[hybrid DFT (HSE06)] O interstitial near the amorphous HfO2/amorphous In2O3 interface, distance to interface 2 = 5.0 Å, in a-In2O3, local coordination 2 In + 1 O at q = +2, 3 In at q = -2 (remark: one site in one model; shallow levels aren't counted; includes a wider rearrangement of the stack; the defect moves or rebonds away from this site; its depth differs with its charge): stable charge with the Fermi level at the VBM of amorphous In2O3 = 2 e, stable charge with the Fermi level at the CBM of amorphous In2O3 = 0.00 e